Computed values

[ωB97M-V/SMD//B3LYP-D4 with no outer waters] [Al(HO2)2(H2O)4]⁺(aq) + HO2⁻(aq) ⇌ [Al(HO2)3(H2O)3](aq) + H2O, ligand, in any protonation state: peroxide (remark: this method missed its lab check; the method's mean absolute error on like measurements is 8.1 log units): decadic logarithm of the complexation constant at 25 °C = 13.1, standard Gibbs energy of reaction (ΔrG°) at 25 °C = -74.8 kJ mol⁻¹
[DD-RSH-CAM] cubic BAs, Ti_i center (remark: a lower state may be missing; less sure for a partly filled d or f shell; this method missed its lab check): (+/0) CTL above the VBM = 1.30 eV, (+/0) CTL below the CBM = 0.50 eV, (0/-) CTL above the VBM = 1.61 eV, (0/-) CTL below the CBM = 0.18 eV
[B2GP-PLYP-D3(BJ)//ωB97X-D3(BJ)] the gas-phase dissociative ionization e⁻ + GeI4 → GeI3 + I⁺ + 2 e⁻ (remark: not checked against measurements): thermochemical threshold at 0 K = 12.60 eV
[B2GP-PLYP-D3(BJ)//ωB97X-D3(BJ)] gas-phase dissociative ionization e⁻ + Al(CH2Ph)Cl2 → Al(CH2Ph)Cl + Cl⁺ + 2 e⁻ (remark: not checked against measurements): thermochemical threshold at 0 K = 17.90 eV
[optB88-vdW//r2SCAN+rVV10] bare W(110), reaction pyrrole → NC4H4* + H* (by N-H scission), 1.13 nm² cell (remark: not checked against measurements): reaction energy before product desorption, relative to the separated reactants = -2.33 eV
[ωB97M(2)//PBE0-D3(BJ)] gas-phase reaction Hf(CH2tBu)(NMe2)3 → Hf(NMe2)3 + CH2tBu (remark: not checked against measurements): bond dissociation energy at 298 K (as an enthalpy) = 327.0 kJ mol⁻¹
[PBE0-D3(BJ)] gaseous RhH(CO)4: shortest Rh-C coordination bond length, central Rh to ligand C = 1.938 Å, longest center-to-ligand Rh-C distance = 1.959 Å, Rh–H distance, centre to ligand = 1.581 Å, q_IAO(Rh) of the central atom = 0.60 e, Bader partial charge on the central rhodium atom = 0.47 e
[ωB97X-D3(BJ)] gas-phase ligand-exchange reaction MoO2Cl2 + BH3 → MoH(O)2Cl + BH2Cl: entropy change of the reaction at 298 K and 1 bar = 22.7 J/(mol K), zero-point vibrational energy contribution to the heat of reaction = 1.4 kJ mol⁻¹
[harmonic transition-state theory on rev-vdW-DF2] CHNH* → CNH* + H* on Si-terminated TiSi(210) (b < c < a) (remark: this method missed its lab check on barriers): 200 °C forward rate constant, log10(k/s⁻¹) = 6.4, 300 °C forward rate constant, log10(k/s⁻¹) = 7.8, 400 °C forward rate constant, log10(k/s⁻¹) = 8.7, log10 of the reverse rate coefficient in s⁻¹ per surface site at 300 °C, for unit coverages of the reacting species = 9.8
[transition-state theory on r2SCAN+rVV10] a-InGaZnO4 (6.9 OH/nm²), reaction O-H* + HfCl4 → O-HfCl3* + HCl at a full inhibitor layer of (dimethylamino)trimethylsilane (bound by SiMe3(NMe2) + H* → SiC3H9* + C2H7N; 3.4 per nm²), less one molecule per cell,, 10 Pa gas pressure, 1.16 nm² cell (remark: not checked against measurements; from a constrained structure, not a true saddle; one patch of a glass that a learned potential made; the rate leaves out the wait in a deeper state, so may be far too fast; the slab has a lower form; the top may be a constrained point on the way into the layer; with estimated vibrations): log10(net TOF / s⁻¹) at 150 °C, without competing reactions = 1.0, log10(net TOF / s⁻¹) at 250 °C, without competing reactions = 0.6, log10(net TOF / s⁻¹) at 350 °C, without competing reactions = 0.5
[harmonic transition-state theory on RPBE//rev-vdW-DF2] reaction Ni(CO)4* → Ni(CO)3* + CO* on Al/Ni-terminated NiAl(110) precovered with 2.1 C2H5 per nm², 0.94 nm² of surface per periodic cell (remark: an adsorbed state may be short-lived; no saddle was found on the path; may be too fast, as any rise to the separated fragments isn't counted): 200 °C forward rate constant, log10(k/s⁻¹) = 13.0, 300 °C forward rate constant, log10(k/s⁻¹) = 13.1, 400 °C forward rate constant, log10(k/s⁻¹) = 13.1
[LAK on r2SCAN geometries] F-43m SiGe containing 3.7×10²⁰ cm⁻³ of Sn_Ge defects (1.56% of Ge sites), ordered alloy, periodically repeated neutral dopants, lattice constants fixed at the undoped r2SCAN values, no SOC (remark: not checked against measurements): conduction band energy at the L point with respect to the CBM in the pristine host = 0.451 eV, dopant-induced change in the L-valley offset from the conduction band edge = -0.002 eV
[PBEsol (partly with r2SCAN force constants) + T-matrix and Boltzmann transport] zinc-blende InAs, Mg_In center, q = -1, without phonon-carrier scattering (remark: the same calculation in r2SCAN missed its lab check on dopants that give free carriers; the defect's scattering is probably a little low; the change in the bonds probably reaches beyond the atoms calculated; the host's gap nearly or wholly closes in this functional): kL (300 K, defect conc. 1e17 cm⁻³) = 20.8 W/m-K, κph (T = 300 K, n_def = 1 × 10¹⁸ cm⁻³) = 20.7 W/m-K, kL (300 K, defect conc. 1e19 cm⁻³) = 19.7 W/m-K, lattice thermal conductivity at 300 K for a defect concentration of 1 × 10²⁰ cm⁻³ = 14.8 W/m-K, phononic thermal conductivity at 300 K with 1 × 10²¹ defects per cubic centimetre = 7.17 W/m-K
[r2SCAN with HSE06 band edges] bixbyite In2O3 in Ia-3, B on O's site, with the pure elements as reservoirs (remark: an unsure finite-size correction; not checked against measurements): E_form (EF at midgap) = -1.13 eV, stable charge state q at midgap EF = 5 e
[r2SCAN on HSE06 geometries] wurtzite ZnO, Cu_Zn-V_Zn complex, charge -1, spin 1, about Cs symmetry, nucleus: Zn with 4 O at 1.94 to 1.99 Å, 3.21 Å from the atom with the most spin, mean of 2 alike: ⁶⁷Zn quadrupolar coupling constant CQ = 7.68 MHz, local spin population from Voronoi analysis = 0.011 electrons
[harmonic transition-state theory on r2SCAN+rVV10//rev-vdW-DF2] step in which adsorbed Ti(NH2)Cl3 and adsorbed H react to give adsorbed Ti(NH2)Cl2 and adsorbed HCl on N/Ti-terminated TiN(100) (remark: the same calculation in rev-vdW-DF2 missed its lab check on barriers; freeing the products takes more than this barrier; only an estimate, as no saddle converged; a reactant or product has no intact minimum): common logarithm of the rate constant of the forward reaction in s⁻¹ per site, at 200 °C and unit coverages = -10.8, common logarithm of the rate constant of the forward reaction in s⁻¹ per site, at 300 °C and unit coverages = -6.4, common logarithm of the rate constant of the forward reaction in s⁻¹ per site, at 400 °C and unit coverages = -3.4
[DFT-r2SCAN] Mo Σ5 (001) twist GB (bcc) with Nb, most favorable segregation site, 1 solute per 0.99 nm²: minimum Nb-Mo distance from the solute = 2.70 Å, Bader charge of the Nb solute = 0.78 e, Voronoi volume VV of solute Nb = 17.8 Å^3
[PBE0-D3(BJ)/SMD//B3LYP-D4] attack by two HF(aq) on the SiN_x model cluster Si(OH)3-N(SiH3)2 with rupture of the Si–N bond, associative route in 1 M pre-associated etchant with 3 extra explicit solvent waters (remark: this method missed its lab check; in ωB97M-V/SMD it lies below a neighboring minimum, so is no barrier from that side): Gibbs energy ΔG of transition state 2 (transfer of hydrogen) relative to the infinitely separated reactants at 25 °C = 35.2 kJ mol⁻¹
[DFT-HSE06] polar Pca2₁ phase of ZrO2 with 6.25 cat.% Lu and 6.25 cat.% Nb, zero stress, single Zr28Lu2Nb2O64 SQS, single domain, axis 1 ∥ long axis, axis 3 ∥ P (fluorite reference) (remark: not checked against measurements): elastic stiffness coefficient c11 (Voigt notation) = 330 GPa, elastic stiffness coefficient c22 (Voigt notation) = 392 GPa, elastic stiffness coefficient c33 (Voigt notation) = 387 GPa, elastic stiffness coefficient c23 (Voigt notation) = 126 GPa, elastic stiffness coefficient c13 (Voigt notation) = 93 GPa, elastic stiffness coefficient c12 (Voigt notation) = 124 GPa
[harmonic transition-state theory on rev-vdW-DF2] fragmentation of adsorbed SiI2CH2CHCH2 into CH2CHCH2 and SiI2 adspecies on Si-terminated CoSi2(111) (remark: this method missed its lab check on barriers): 200 °C forward rate constant, log10(k/s⁻¹) = 7.0, 300 °C forward rate constant, log10(k/s⁻¹) = 8.2, 400 °C forward rate constant, log10(k/s⁻¹) = 9.1, log10 of the reverse rate coefficient in s⁻¹ per surface site at 300 °C, for unit coverages of the reacting species = 9.3
[r2SCAN+rVV10] OH-terminated α-cristobalite SiO2(101) with 4.9 single Si-OH groups per nm², band of the antisymmetric N-C stretch of CH3 bonded to N (mixed with the rock of CH3 bonded to N; skeletal bend at HfH bonded to five C, N and O; one mode per cell) at the reacting site after the step O-Hf(C5H5)(NMe2)2* → O-HfH(C5H5)(NMe2)* + MeN=CH2 (earlier: HfCp(NMe2)3 binds at O-H and loses NMe2 as HNMe2), cell covering 1.6 square nanometres (remark: the product may have lower forms): d_avg of the bonds involved in the stretching mode = 1.450 Å, longitudinal Cartesian force constant between the bonded atoms = 20.2 eV/Å², relative contribution of the named vibration to the band = 48 %
[r2SCAN-D4/SMD//B3LYP-D4] aqueous cleavage of the Si-O bond of Si(CH3)(OCH3)(CH2OC(O)(C(CH3)(=CH2)))-OCH3 by OH⁻, with 3 extra explicit water molecules and 1 M etchant, via an associative route (remark: this method missed its lab check): G(reactant complex) − G(separated reactants) at 25 °C = 28.2 kJ mol⁻¹, relative Gibbs energy of TS1 (Si-O formation, 25 °C, separated reactants taken as zero) = 54.0 kJ mol⁻¹, ΔG(separated reactants → intermediate adduct) at 25 °C = 22.5 kJ mol⁻¹, G(TS2) − G(separated reactants) for the Si–O bond-breaking step at 25 °C = 39.2 kJ mol⁻¹, G(product complex) − G(separated reactants) at 25 °C = -19.1 kJ mol⁻¹
[RPBE + defect scattering theory] RhSi in No. 198, Si_i center (remark: not checked against measurements; only the initial slope, as a whole at.% may add far less; may not be converged with the cell's size; a host atom left its site as it relaxed): specific residual resistivity (dilute limit) = 549 μΩ cm per at.%
[harmonic transition-state theory on rev-vdW-DF2] dissociation of adsorbed HCN into adsorbed CN and H on the Al/Co-terminated CoAl(110) surface (remark: this method missed its lab check on barriers): 200 °C forward rate constant, log10(k/s⁻¹) = 4.6, 300 °C forward rate constant, log10(k/s⁻¹) = 6.2, 400 °C forward rate constant, log10(k/s⁻¹) = 7.4, log10 of the reverse rate coefficient in s⁻¹ per surface site at 300 °C, for unit coverages of the reacting species = 4.3, base-10 logarithm of the reactive sticking coefficient at 300 °C = 0.0